Computed values

FeLuC2 (space group Amm2, no. 38) by r2SCAN meta-GGA -> reflectivity for light of wavelength 450 nm 36 %, reflectivity for light of wavelength 550 nm 40 %, reflectivity for light of wavelength 633 nm 43 %, reflectivity for light of wavelength 650 nm 44 %
AlCaGe (space group P-6m2, no. 187) by r2SCAN meta-GGA -> reflectivity for light of wavelength 450 nm 44 %, reflectivity for light of wavelength 550 nm 46 %, reflectivity for light of wavelength 633 nm 47 %, reflectivity for light of wavelength 650 nm 47 %
RuYLa (space group P-62m, no. 189) by r2SCAN meta-GGA -> reflectivity for light of wavelength 450 nm 61 %, reflectivity for light of wavelength 550 nm 57 %, reflectivity for light of wavelength 633 nm 61 %, reflectivity for light of wavelength 650 nm 61 %
Mg11Sr3 (space group Immm, no. 71) by r2SCAN meta-GGA -> reflectivity for light of wavelength 450 nm 75 %, reflectivity for light of wavelength 550 nm 75 %, reflectivity for light of wavelength 633 nm 75 %, reflectivity for light of wavelength 650 nm 76 %
AlZn4Ba2Si3 (space group P-4m2, no. 115) by r2SCAN meta-GGA -> reflectivity for light of wavelength 450 nm 57 %, reflectivity for light of wavelength 550 nm 49 %, reflectivity for light of wavelength 633 nm 48 %, reflectivity for light of wavelength 650 nm 47 %
Al2Au7Cu2 (space group Immm, no. 71) by r2SCAN meta-GGA -> reflectivity for light of wavelength 450 nm 49 %, reflectivity for light of wavelength 550 nm 66 %, reflectivity for light of wavelength 633 nm 73 %, reflectivity for light of wavelength 650 nm 74 %
Y3Rh2Ga9 (space group Immm) by r2SCAN meta-GGA -> reflectivity for light of wavelength 450 nm 54 %, reflectivity for light of wavelength 550 nm 55 %, reflectivity for light of wavelength 633 nm 59 %, reflectivity for light of wavelength 650 nm 60 %
SnNi4Ca2Sb3 (space group P-4m2, no. 115) by r2SCAN meta-GGA -> reflectivity for light of wavelength 450 nm 34 %, reflectivity for light of wavelength 550 nm 40 %, reflectivity for light of wavelength 633 nm 48 %, reflectivity for light of wavelength 650 nm 49 %
AuCu2La2 (space group C2/m, no. 12) by r2SCAN meta-GGA -> reflectivity for light of wavelength 450 nm 42 %, reflectivity for light of wavelength 550 nm 55 %, reflectivity for light of wavelength 633 nm 65 %, reflectivity for light of wavelength 650 nm 66 %
Ga5Ni4Co (space group P4/mmm, no. 123) by r2SCAN meta-GGA -> reflectivity for light of wavelength 450 nm 42 %, reflectivity for light of wavelength 550 nm 41 %, reflectivity for light of wavelength 633 nm 41 %, reflectivity for light of wavelength 650 nm 42 %
Ru2Ti3Zr (space group P4/mmm, no. 123) by r2SCAN meta-GGA -> reflectivity for light of wavelength 450 nm 58 %, reflectivity for light of wavelength 550 nm 56 %, reflectivity for light of wavelength 633 nm 59 %, reflectivity for light of wavelength 650 nm 59 %
TiMo2Cr (space group F-43m) by r2SCAN meta-GGA -> reflectivity for light of wavelength 450 nm 57 %, reflectivity for light of wavelength 550 nm 60 %, reflectivity for light of wavelength 633 nm 60 %, reflectivity for light of wavelength 650 nm 61 %
RhFe2Si (space group P4mm, no. 99) by r2SCAN meta-GGA -> reflectivity for light of wavelength 450 nm 51 %, reflectivity for light of wavelength 550 nm 52 %, reflectivity for light of wavelength 633 nm 57 %, reflectivity for light of wavelength 650 nm 59 %
Al4CoBaSi2 (space group P4/mmm, no. 123) by r2SCAN meta-GGA -> reflectivity for light of wavelength 450 nm 51 %, reflectivity for light of wavelength 550 nm 52 %, reflectivity for light of wavelength 633 nm 50 %, reflectivity for light of wavelength 650 nm 50 %
ZnCu3Mg2 (space group P63/mmc, no. 194) by r2SCAN meta-GGA -> reflectivity for light of wavelength 450 nm 68 %, reflectivity for light of wavelength 550 nm 75 %, reflectivity for light of wavelength 633 nm 77 %, reflectivity for light of wavelength 650 nm 77 %
Y5Si3H (space group P63/mcm, no. 193) by r2SCAN meta-GGA -> reflectivity for light of wavelength 450 nm 48 %, reflectivity for light of wavelength 550 nm 44 %, reflectivity for light of wavelength 633 nm 42 %, reflectivity for light of wavelength 650 nm 42 %